| formula | space group | case | theory | DOS within ~0.4 eV of EF [states/eV per atom] |
|---|---|---|---|---|
| Cu3Ga4GeSr2 | P-4m2 | aluminum on the germanium site, 1 in 4 | HSE06 | 0.331 |
| BaCu2Ga5 | Immm | Co substituting for Cu, 1 in 8 | optPBE-vdW | 0.354 |